Formula & Symmetry & System & Theory & Remark & Theoretical bandgap [eV] & measured \\
\hline
tetragonal YCuNiP2 & I-4m2 & lattice fixed to that of CaCuNiP2 & rMS-RPBEl & - & 0.0 & - \\
monoclinic AlPS3 & C2/m & - & MN15 & - & 4.0 & - \\
orthorhombic CoBiS & Pmn21 & (010) biaxial strain, ε = +2.25% & hybrid DFT (HSE06) & doubtful & 0.4 & - \\
AgAlS2 & P-4m2 & at 1.5 GPa & hybrid DFT (HSE06) & - & 2.8 & AgAlS2 (chalcopyrite, I-42d) at ambient pressure: band gap 3.13 eV \\
TaTi3V2Cu2 & Pmm2 & - & DFT-PBEsol & - & 0.0 & - \\
BaSeSO6 & R3 & +0.8% biaxial strain in the (0001) plane & HSE12s & - & 5.8 & - \\
rhombohedral H4PbNCl3 & R3 & +1.12% [1-100]/[0001] shear strain & hybrid DFT (HSE06) & - & 3.5 & - \\
orthorhombic NaBiSn2O6 & Imm2 & - & sX-LDA & - & 3.4 & - \\